crystal, system, theory, remark, result
bare Cu(111), "HfCl4 adsorbed on a full inhibitor layer of trichloro(propyl)silane (bound by Si(nPr)Cl3 → SiC3H7Cl2* + Cl*; 2.0 per nm²), less one molecule per cell,, 1.48 nm² cell, gas at 10 Pa", transition-state theory on rev-vdW-DF2//r²SCAN+rVV10, not checked against measurements; with estimated vibrations, "log10 of the equilibrium fractional coverage by the intact molecule, ignoring reactions (250 °C) -2.8"
amorphous InGaZnO₄ (a-InGaZnO₄), "In atom (bonded to 4 O; to 5 O without the defect; 2.52 Å from the defect) at an O vacancy (charge +2; the missing O was bonded to 3 In and 1 Ga; nearest metals Ga at 2.1 Å, In at 2.3 Å, In at 2.4 Å, In at 2.5 Å and Zn at 3.1 Å)", LAK on r²SCAN geometries, "such values missed their lab check, which had only other elements; a learned potential made the glass; includes a lasting rearrangement of the glass", quadrupole coupling C_Q of ¹¹⁵In 303 MHz